Simulation summary

We ran r2SCAN+SOC on LaRuNAs in #129 and found that its D(E) averaged from about 0.2 eV below to about 0.2 eV above EF is 0.366 states/eV per atom.
When TaMo₅ in #65 is calculated with AM05, the D(E) averaged from about 0.2 eV below to about 0.2 eV above EF is 0.502 states/eV per atom.
We ran rVV10 on RbTaSI₄ in #5 (at the lattice parameters of RbTaSBr₄) and found that its lowest optical phonon frequency at Γ (imaginary shown as negative) is 50.82 cm-1.
We ran optPBE-vdW on TaIrAl in #74 and found that its D(E) averaged from about 0.2 eV below to about 0.2 eV above EF is 0.912 states/eV per atom.
We ran HSE06 on Sc₂Zr₂O₇ in #227 and found that its cell volume per atom is 12.0 Å³ per atom.
We ran r2SCAN+D4 on Au₂ZnSiS₄ in #31 (remark: doubtful: it includes the strain energy of another functional's geometry) and found that its E_f is -0.48 eV per atom.
We ran r2SCAN0 on AlIn₂N₃ in #44 and found that its calculated Eg is 2.53 eV.
We ran TM on Ca₂CuNi₂ in #71 and found that its D(E) averaged from about 0.2 eV below to about 0.2 eV above EF is 0.514 states/eV per atom.
When SnPtS2Se2 in Imm2 is calculated with PET-OMat-S (machine-learned potential), the G_Hill is 23.29 GPa, the Young's modulus (Voigt–Reuss–Hill average) is 57.77 GPa, the Poisson's ratio (Voigt–Reuss–Hill average) is 0.240, the polycrystalline longitudinal sound velocity is 3.366 km/s, the transverse sound velocity vt of the polycrystalline aggregate is 1.968 km/s and the Debye temperature ΘD from the average sound velocity is 223.2 K.
When CdPtF₆ in #148 is calculated with PBEsol (remark: without LO-TO splitting), the highest-frequency Γ mode without LO–TO splitting is 599 cm-1.
When MnRh in Pm-3m is calculated with HSEsol, the total magnetic moment per atom is 2.33 μB/atom.
When V2InN in R-3m is calculated with MACE-MPA-0 (machine-learned potential), the E_f is -0.62 eV per atom.
We ran HSE06 on NbWSiP in Imm2 and found that its calculated Eg is 0.00 eV.
We ran r2SCAN on NaCuGa₂O₄ in #187 and found that its E_f is -1.61 eV per atom.
When AgNCO in #11 is calculated with r2SCAN+D3(BJ), the lowest optical phonon frequency at Γ (imaginary shown as negative) is 30.63 cm-1.
We ran LDA (VWN) on Bi2S2Se in R-3m (+1.6% uniaxial strain along [1-100], other dimensions held) and found that its calculated Eg (direct) is 0.646 eV.
When CuAu-ordered CuAlSe₂ (+1.6% [110] uniaxial strain, lateral dimensions fixed) is calculated with PET-MAD-S 1.6+D3(BJ) (machine-learned potential), the lowest optical phonon frequency at Γ (imaginary shown as negative) is 65.37 cm-1.
When ordered SrAs₀.₂₅P₂.₇₅ in #1 is calculated with r2SCAN, the cell volume per atom is 23.9 Å³ per atom.
We ran PBEsol on Al₂AsBi in #122 and found that its calculated Eg is 0.63 eV.
When AlBN2 in Pmc21 (-3.6% biaxial strain in the (100) plane, other dimensions held) is calculated with RS-DDH, the calculated Eg (direct) is 6.648 eV.
We ran PET-OMat-S (machine-learned potential) on K2InBiBr6 in R3 and found that its E_f is -1.30 eV per atom.
We ran EV93 on RbLiTe in #129 (remark: doubtful) and found that its hole effective mass mh* harmonically averaged over directions is 0.902 m_0.
When AgPtCu in #129 is calculated with PBEsol+SOC, the D(E) averaged from about 0.2 eV below to about 0.2 eV above EF is 0.442 states/eV per atom.
When LuScAl₄S₈ in #12 (at the lattice parameters of LuScIn₄S₈) is calculated with HISS, the D(E) averaged from about 0.4 eV below to about 0.4 eV above EF is 0.303 states/eV per atom.